At the PBE+D3(BJ) level, AuGaSSe (Pmm2) shows a calculated band gap of 0.0 eV.

At the DFT-PBE level, hexagonal Cu3Mn2Sb4 (P6_3/mmc) shows a largest spin moment on one atom of 2.850 μB.

At the GFN1-xTB (tight binding) level, L12 Ni3Si (+3.6% biaxial strain parallel to (111), zero out-of-plane strain) shows an energy relative to the unstrained cell of 16.78 meV/atom and a mean in-plane stress, positive in tension of 4.788 GPa.

At the LAK level, cubic La2RuAlO6 (Fm-3m) shows a volume of 12 Å³ per atom.

According to optB86b-vdW, Mn6PbGe (P-6m2) has a density of states within about 0.2 eV of the Fermi level of 1.093 states/eV per atom, a spin polarisation near the Fermi level of 26.96 % and a largest spin moment on one atom of 1.662 μB.

According to DFT-PBE, cubic Ba7CaZr8O24 (Pm-3m) has an electron effective mass of 0.50 electron masses.

According to GLLB-SC, orthorhombic HfZrO4 (Cmmm) ((001) in-plane biaxial strain of +0.5%) has a hole mass (harmonic mean over directions) of 2.387 m_e.

According to PBE+U, orthorhombic BaPbZr2O6 (Pmm2) (remark: doubtful) has a hole mass (harmonic mean over directions) of 1.642 m_e.